Calculated properties

Compound	Case	Theory	Remark	BE(C 1s) relative to E_vac of the surface prior to adsorption (single-line experimental calibration) [eV]
aminated monoclinic HfO2(001), with 3.8 bridging NH2 and 3.8 bridging OH per nm²	C atom (bonded to 3 H and C) of intact adsorbed EtOH, coverage 0.95 per nm²	r²SCAN ΔSCF on r²SCAN+rVV10 geometries	its lab check passed, but had no case like this; the surface is metastable, as it has a lower form	290.47
bare β-Si3N4 (10-10) surface	C atom (bonded to 3 H and Si; C-Si 1.87 Å) of intact adsorbed SiMe3(NMe2), at a coverage of 0.76/nm²	HSE06 ΔSCF on r²SCAN+rVV10 geometries	its lab check passed, but had no case like this; a bond of the surface opens	290.89
siloxane-bridged bare (0001) termination of α-quartz SiO2	C atom (bonded to H, O and 2 C) of intact adsorbed AlMe2(OiPr), at a coverage of 0.70/nm²	r²SCAN ΔSCF on r²SCAN+rVV10 geometries	its lab check passed, but had no case like this	292.25